| Crystal | Symmetry | System | Theory | Result |
|---|---|---|---|---|
| NaBiFeTaO6 | R3 | - | r2SCAN+U | bulk modulus 133 GPa |
| Mg2AlB4O | P-3m1, no. 164 | - | r²SCAN | volume 9.0 Å³/atom |
| Li3AuZnGaAs3 | C2221 | - | r²SCAN | volume 17.7 Å³/atom |
| LiAlSi3C4 | Pmn2_1, no. 31 | carriers: holes | PBEsol, with the gap widened to HSE06's | electronic permittivity with the gap widened to HSE06's 6.6; static permittivity with the gap widened to HSE06's 11.4 |